DFT results

ωB97M-V//ωB97X-D3(BJ) predicts that the product complex of the gas-phase ligand exchange Rh(hfac)(CO)2 + AlH3 → RhH(CO)2 + AlH2(hfac) (singlet; hfac: hexafluoroacetylacetonate) (remark: not checked against measurements) has a 298 K enthalpy referenced to the isolated reactants of -266.1 kJ mol⁻¹.
r2SCAN gives P on Ga's site in zinc-blende GaAs (F-43m) (in its lowest form at each charge) a trap level E$_{t}$ − E$_{v}$ (2+/+) of 0.42 eV, a pressure coefficient of the energy separation from the VBM up to the (+2/+1) level of 12 meV/GPa and a pressure coefficient of the depth of the (+2/+1) charge transition level below the conduction band edge of 99 meV/GPa.
LAK on r²SCAN geometries predicts that a Zn atom (bonded to 4 O at 1.95 to 2.01 Å) in amorphous 4:2:3 indium-gallium-zinc oxide (non-defective cell, melt-quench realization 4) (remark: such values missed their lab check; a learned potential made the glass; the sign means little, as η is near 1) has a C_Q (e²qQ/h) of ⁶⁷Zn of -14.4 MHz.
RPBE//rev-vdW-DF2 gives AlH$_{3}$Cl* → AlH$_{2}$Cl* + H* on the Al-terminated Al$_{3}$Ta(110) surface (remark: this method puts whole depositions too far uphill) a ΔE of reaction with adsorbates at infinite separation of 0.02 eV.
ωB97M-V//ωB97X-D3(BJ) predicts that the reaction of SiH₂Cl₂ with (CH₃)₂NNH₂ to form SiHCl₂NHN(CH₃)₂ and H₂ in the gas phase has a molar reaction enthalpy Δ$_{r}$H at T = 298 K of -69.0 kJ mol⁻¹, a reaction Gibbs energy Δ$_{r}$G at 100 °C and 1 bar of -50.4 kJ mol⁻¹, a reaction Gibbs energy Δ$_{r}$G at 200 °C and 1 bar of -45.2 kJ mol⁻¹, a reaction Gibbs energy Δ$_{r}$G at 300 °C and 1 bar of -40.3 kJ mol⁻¹ and a reaction Gibbs energy Δ$_{r}$G at 400 °C and 1 bar of -35.6 kJ mol⁻¹.
CCSD(T)//ωB97X-D3(BJ) predicts that gaseous Sc(OH)2 (name: dihydroxoscandium) (remark: not checked against measurements) has a first vertical ionization energy of 6.15 eV, an adiabatic ionization energy of 6.05 eV, a vertical first electron affinity of 0.74 eV, an AEA of 0.81 eV and an anion vertical detachment energy of 0.81 eV.
HSE06 on r²SCAN geometries predicts that an O atom (bonded to 1 Ga and 2 Zn; 2.96 Å from the defect) at an O vacancy holding one H (charge -1; as H on metal; the missing O was bonded to 1 Ga and 2 Zn; nearest metals Zn at 1.6 Å, Zn at 1.7 Å, Zn at 2.1 Å, Zn at 2.2 Å and Zn at 3.3 Å) in amorphous 1:1:4 indium-gallium-zinc oxide (remark: such values missed their lab check; a learned potential made the glass; it may ionize in a larger cell; metals trap two of the electrons, and in HSE06 such forms are almost never as stable as charge +1; includes a lasting rearrangement of the glass) has a ¹⁷O quadrupole coupling C_Q (eQV_zz/h) of 4.70 MHz.
HSE06-D3(BJ)//r²SCAN+rVV10 gives the etch step (*Ge)2(*SiF)GeF + F2(g) → (*Ge)(*SiF)GeF2 + *GeF (F2 breaking the Ge-Ge back bond) on Si$_{0.5}$Ge$_{0.5}$(100) (2×1) reconstruction with one F on each atom of the dimers (periodic surface cell, 1.22 nm² in area) (remark: not checked against measurements; one random arrangement of the alloy) a ΔE$_{ads}$ before reaction (negative if bound) of 0.00 eV and a product energy with respect to the separated reactants of -5.51 eV.
transition-state theory on r²SCAN+rVV10 gives MoO2Cl2 adsorbed on a full inhibitor layer of acetylacetone (enol) (bound by Hacac → C5H7O2* + H*; 2.6 per nm²) on clean C54-TiSi$_{2}$(001) surface (1.57 nm² of surface per supercell) (remark: not checked against measurements; the adsorbed precursor is ionized, so this holds only at about one per cell; the slab has a lower form; with estimated vibrations) an Arrhenius activation energy of molecular desorption at 400 °C of 0.92 eV, a log10(ν$_{des}$ / s⁻¹) for desorption of the intact molecule at 400 °C of 16.4, a 250 °C rate constant for desorption as the intact molecule, as log10(k/s⁻¹) of 7.6, a 400 °C rate constant for desorption as the intact molecule, as log10(k/s⁻¹) of 9.6 and a 550 °C rate constant for desorption as the intact molecule, as log10(k/s⁻¹) of 10.8.
r²SCAN-D4//ωB97X-D3(BJ) gives the gas-phase dissociative ionization e⁻ + HfCp2(OMe)2 → HfCp2(OMe)⁺ + OCH3 + 2 e⁻ (remark: not checked against measurements) an E$_{th}$ (thermochemical, 0 K) of 9.63 eV.
PBE0-D3(BJ)/SMD//B3LYP-D4 predicts that the aqueous cleavage of the Si-N bond of Si(OSi(OH)3)(OH)2-NHSiH3 (a cluster model of nitride with silica on it) by HF with H3O⁺ (1 M pre-complexed etchant, +3 explicit H2O, associative route) (remark: this method missed its lab check; the change with temperature is unreliable; ωB97M-V's Si-N barriers are far below those from measured etch rates) has a log10 of the Eyring rate constant per bond (s⁻¹) at 80 °C and 1 M preassociated etchant of 6.7.
scalar-relativistic r²SCAN gives an isolated pair of neutral Co and Cu atoms (lowest electronic state found) an energy separation of the two lowest-lying electronic configurations found at an internuclear distance of 0.7 Å of 0.49 eV, an energy separation of the two lowest-lying electronic configurations found at an internuclear distance of 0.8 Å of 0.23 eV, an energy separation of the two lowest-lying electronic configurations found at an internuclear distance of 0.9 Å of 0.04 eV, an energy separation of the two lowest-lying electronic configurations found at an internuclear distance of 1 Å of 0.13 eV, an energy separation of the two lowest-lying electronic configurations found at an internuclear distance of 1.1 Å of 0.17 eV and an energy separation of the two lowest-lying electronic configurations found at an internuclear distance of 1.2 Å of 0.21 eV.
harmonic transition-state theory on RPBE//rev-vdW-DF2 predicts that the loss of one H atom from adsorbed HCOOH to the Ru(10$\bar{1}$1) surface, leaving HCOO* and H* has a decadic logarithm of the forward rate coefficient in s⁻¹ at 200 °C of 13.0, a decadic logarithm of the forward rate coefficient in s⁻¹ at 300 °C of 13.1, a decadic logarithm of the forward rate coefficient in s⁻¹ at 400 °C of 13.1, a log₁₀(k_−1/s⁻¹), reverse step, per site with θ = 1 for each reacting adsorbate, T = 300 °C of -0.1 and a log₁₀ of the surface reaction probability per collision from the gas phase at 300 °C of -5.1.
PBEsol gives diffusion of the Al self-interstitial along the coincidence interface of Al-terminated θ-CuAl2(001) with O-terminated α-quartz SiO2(0001) (3:5 coincidence cell, rotation angle 15°, SiO$_{2}$ strained by 3.5% and -0.4%) (remark: the same calculation in r2SCAN missed its lab check; an idealized interface; may depend on the cell's width; the defect's lowest form includes an antisite, and might come apart) a lowest activation energy for migration along the boundary minus that in the bulk of 0.13 eV and a migration barrier in the easiest direction minus the bulk's, plus the segregation energy of -1.19 eV.
rev-vdW-DF2//r²SCAN+rVV10 predicts that the reaction Si3H8(g) → Si3H7* + H* (dissociative adsorption) at the two atoms of one dimer (bare Si and bare Si) on otherwise H-covered Si(001)-2×1 (2.36 nm² cell) (remark: not checked against measurements) has a ΔE$_{ads}$ of the pre-reaction complex (negative when bound) of -0.64 eV and an energy change on forming the product from the separated reactants of -2.48 eV.
ωB97M-V//PBE0-D3(BJ) predicts that the gas-phase reaction Fe(dmap)3 + H2O → Fe(OH)(dmap)2 + Hdmap (dmap: 1-dimethylamino-2-propoxo) (remark: not checked against measurements; the saddle lies below the separated products; the reactants first form a complex; the barrier from the reactants' complex may be much higher) has a H$_{TS}$ − ΣH(separated reactants) at 298 K, one step of -4.3 kJ mol⁻¹, an apparent Gibbs free energy barrier of the single step at 298 K and 1 bar, relative to infinitely separated reactants of 48 kJ mol⁻¹, an apparent Gibbs free energy barrier of the single step at 500 K and 1 bar, relative to infinitely separated reactants of 83 kJ mol⁻¹ and an apparent Gibbs free energy barrier of the single step at 700 K and 1 bar, relative to infinitely separated reactants of 118 kJ mol⁻¹.
HSE06 gives interstitial hydrogen close to the interface of o-Hf$_{0.5}$Zr$_{0.5}$O$_{2}$(100) with amorphous SiO$_{2}$ (4.1 Å into the orthorhombic Hf0.5Zr0.5O2 from interface 2, bonded to 1 O at charge +1, bonded to 1 Hf + 2 Zr at charge -1) (remark: one site in one model; its depth differs with its charge; this method missed its lab check; includes rebonding) a ΔQ (+1/-1) of 11.6 amu^½ Å.
HISS predicts that H_i near the SiO$_{2}$/Al$_{0.25}$Ga$_{0.75}$N interface, both polar faces of Al$_{0.25}$Ga$_{0.75}$N (4.8 Å into the Al0.25Ga0.75N from interface 2, the N face, (000-1), of Al0.25Ga0.75N against SiO2, bonded to 1 N at charge +1, bonded to 2 Al + 1 Ga at charge -1, Fermi level at the VBM of Al0.25Ga0.75N, against H2 molecules) (remark: one site in one model; not checked against measurements) has a formation energy, charge state +1 of -1.46 eV, a formation energy, charge state 0 of 3.07 eV and a formation energy, charge state -1 of 5.34 eV.
ωB97X-D3(BJ) gives the transition state of the gas-phase protolysis TiBr4 + (CH3)2NNH2 → Ti(CH3N(CH3)NH)Br3 + HBr (singlet path) a forming H–Br bond length of 1.83 Å and a Mayer bond order of the developing hydrogen–bromine bond of 0.52.
HSE06 on r²SCAN geometries gives a Zn atom (neighbours O at 1.91, 1.99 and 2.06 Å; nearest metal Zn at 2.87 Å; 1.91 Å from the defect) at an O vacancy (charge +1; the missing O was bonded to 4 Zn; nearest metals Zn at 1.9 Å, Zn at 1.9 Å, Zn at 2.1 Å, Zn at 2.8 Å and Ga at 3.3 Å) in amorphous Ga-Zn-O with Ga:Zn = 1:1 (remark: a learned potential made the glass; this form is never the stable one in HSE06) a s-projected atomic spin population (PAW sphere) of 0.045 electrons, a p-projected spin density integrated over the atomic PAW sphere of 0.033 electrons and a spin-up minus spin-down d occupation in the atom's PAW sphere of 0.011 electrons.
PBEsol predicts that wz-AlN with Sc on 16.7% of all cation sites, added plane by plane to adjacent (0001) layers (no applied stress, Al$_{40}$Sc$_{8}$N$_{48}$ supercell, polarization reversed uniformly by way of the layered hexagonal phase) has a half the switched polarization along c of 125.7 μC/cm2.
r²SCAN ΔSCF on r²SCAN+rVV10 geometries gives a Si atom (bonded to 2 N and 2 C) of intact adsorbed SiMe2(NMe2)2 on bare W(110) (coverage 0.88 per nm²) (remark: not checked against measurements; at best metastable, as a reacted form is lower; the hole is probably overscreened in this small cell) a core-level Si 2p3/2 binding-energy shift (relative to Si bonded to 2 N and 2 C in gaseous SiMe2(NMe2)2, after adding the adsorbate-free surface's work function) of 1.03 eV and a final-state (screening) part of the Si 2p3/2 shift (relative to Si bonded to 2 N and 2 C in gaseous SiMe2(NMe2)2, after adding the adsorbate-free surface's work function) of -1.97 eV.
PBEsol predicts that Mo (Im-3m) (in tension along [111], other stresses relaxed) (remark: not checked against measurements; in r2SCAN an instability sets in before the peak) has a critical engineering strain ε$_{c}$ at peak tensile stress of 22.5 %.
PBEsol + Boltzmann transport predicts that CsCl-type IrAl(110) under a thin melt-quenched TiN layer (layer of 43 atoms per nm², mean of 2 samples, 101 Å² surface cell) (remark: the same calculation in r2SCAN missed its lab check on pure metals; a learned potential made the layer; so thin a layer can crystallize, which makes the result depend on the cell; a wider cell would probably scatter more) has a diffusivity of surface scattering, 1 - p (0 if perfectly specular) of 0.442, a resistivity increase due to surface scattering times film thickness, per surface, for thick films, averaged over the direction of current flow of 18.06 μΩ cm nm, a resistivity increase due to surface scattering times film thickness, per surface, for thick films carrying current along [001] of 9.23 μΩ cm nm and a resistivity increase due to surface scattering times film thickness, per surface, for thick films carrying current along [1$\bar{1}$0] of 26.64 μΩ cm nm.